| compound | symmetry | case | method | remark | result |
|---|---|---|---|---|---|
| Ti3AuH3 | Pm-3n | r2SCAN structure | DFT (r2SCAN) | - | specific Sharvin conductance, (001) plane 0.430 ×10¹⁵ S/m²; specific Sharvin conductance, (110) plane 0.431 ×10¹⁵ S/m²; specific Sharvin conductance, (111) plane 0.451 ×10¹⁵ S/m² |
| P42/nmc tetragonal Hf0.5Zr0.5O2, Ca on 3.12% of cation sites, compensating O vacancies on 1.56% of O sites | - | -2% biaxial strain relative to the polar phase's (001) plane, lowest-energy orientation for this phase, one Zr16Hf15CaO63 SQS cell | DFT (r2SCAN) | the same calculation in r2SCAN+rVV10 missed its lab check | energy above the polar Pca2_1 film 33.6 meV per formula unit |
| surface-bound CN on the (10-11) facet of ruthenium | - | periodic surface cell of 0.93 square nanometres | rev-vdW-DF2 | - | electron work function at a surface coverage of 1.1 nm⁻² 5.39 eV; mean Bader charge per adsorbate at 1.1 per nm² -0.88 e; electron work function at a surface coverage of 2.2 nm⁻² 5.58 eV; mean Bader charge per adsorbate at 2.2 per nm² -0.86 e; electron work function at a surface coverage of 3.2 nm⁻² 5.77 eV; mean Bader charge per adsorbate at 3.2 per nm² -0.85 e |
| electron-induced dipolar dissociation of gaseous IrI(CO)3 into I⁻ and Ir(CO)3⁺ | - | - | CCSD(T)//ωB97X-D3(BJ) | not checked against measurements | minimum energy thermochemically required for the reaction at 0 K 7.67 eV |